Calculated properties

Crystal, Symmetry, System, Theory, Remark, Result
Ta2Pt, "I4/mmm, No. 139", -, PET-OMat-S (machine-learned potential), -, elastic constant C11 325.4 GPa; elastic constant C12 129.1 GPa; elastic constant C13 159.8 GPa; elastic constant C33 341.8 GPa; elastic constant C44 60.67 GPa
CsFeSb, "P4/nmm, No. 129", -, mBEEF, -, magnetic moment per atom 0.00 Bohr magnetons per atom
AlSiGe2C3N, "Pm, No. 6", -, TASK, -, computed smallest direct gap 3.985 eV
Ti6CoBi, "Pm-3, No. 200", at 6 GPa, r2SCAN meta-GGA, -, V/N 15.8 Å^3/atom
MnSnCl6, "P312, No. 149", -, r2SCAN meta-GGA, not the ground state, G_VRH 19.44 GPa; aggregate Young's modulus Y (VRH) 49.82 GPa; elastic constant C11 60.81 GPa; elastic constant C12 24.58 GPa; elastic constant C13 25.16 GPa; elastic constant C33 71.01 GPa
SnPAs2, R3m, -, rVV10, -, elastic constant C13 25.79 GPa; elastic constant C33 36.46 GPa; elastic constant C44 9.56 GPa; VRH Poisson's ratio 0.351
LaGdGeN2O2, P3m1, -, GGA-PBEsol, -, crystal density 6.031 g/cm3; average distance from each atom to its closest neighbor 2.038 Å; lattice parameter a 3.862 Å; c-axis length 9.142 Å; mean Gd-site bond distance (CN = 7) 2.427 Å
C18H22Al2O4Se2, "P-1, No. 2", -, rVV10, doubtful: the cell isn't fully relaxed, computed bandgap 3.46 eV
MnFeSn2, "P4/mmm, No. 123", -, PBEsol+SOC, not the ground state, mean density of states in a window of roughly ±0.2 eV centred on E_F 1.106 states/eV per atom; max. atomic spin moment m_s 2.537 μB; maximum magnitude of the site-projected orbital moment 0.068 μB
niobium arsenide (NbAs), "Pnma, No. 62", -, MGGAC, -, R(589 nm) 47.59 %; RI at 589 nm 3.611; extinction coefficient k at 589 nm 2.510; RI at 193 nm 2.266; extinction coefficient k at 193 nm 2.333
VSTe, "P2/m, No. 10", -, r2SCAN+rVV10, -, incompressibility 32 GPa
Sb2Se2Te, "R-3m, No. 166", -, HSE06+D3, -, computed smallest direct gap 0.883 eV